Simulation summary

crystal; symmetry; method; result
lanthanum fluoride sulfide (LaSF); P4/nmm, tetragonal; DFT-r2SCAN; "F 2p electron count per atom (filled states) 5.5; occupied F 2p band center relative to the valence band maximum -5.20 eV"
C6H12MnO14P2; P-1, triclinic; r2SCAN+U+rVV10; "P 3p electron count per atom (filled states) 1.1; occupied P 3p band center relative to the valence band maximum -6.59 eV; O 2p electron count per atom (filled states) 4.8; occupied O 2p band center relative to the valence band maximum -4.73 eV"